Calculations on Sn<sub>2</sub>GeW<sub>3</sub>O<sub>15</sub> (No. 8) with GGA-PBE (remark: doubtful: it includes the strain energy of another functional's geometry) yield a SnWO<sub>5</sub>–GeWO<sub>5</sub> mixing energy (Cm endmembers as reference) of -3.177 meV atom⁻¹.